Pb2FeSb (C2/m, monoclinic) was studied in r2SCAN+rVV10 (remark: the magnetic order is undecided), where its magnetic moment equals 0.66 μB/atom. In3GdO6 (Pc, monoclinic) was studied in r2SCAN meta-GGA, where its theoretical density equals 7.60 g/cm3, its formation energy ΔEcp relative to the most competing phases equals 34 meV/atom and its cohesive energy (E_coh) equals 5.11 eV/atom.